Simulation summary

ZnSe:Na (F-43m, [Na] = 1.4×10²¹ cm⁻³, 6.25% of the Zn sublattice), periodic dopants in charge state q = 0, undoped lattice parameters from r2SCAN | DFT-r2SCAN (remark: not checked against measurements) | spin–orbit coupling (SOC) contribution to the depth of EF below the valence band top for the pure host with rigid bands at the same hole density: 0.102 eV
GaSb (F-43m) with Mg on 6.25% of the Ga sites (1.1×10²¹ cm⁻³), periodic array of neutral dopants, at the undoped r2SCAN+rVV10 lattice | DFT-r2SCAN (remark: not checked against measurements) | spin–orbit coupling (SOC) contribution to the depth of EF below the valence band top for the pure host with rigid bands at the same hole density: 0.197 eV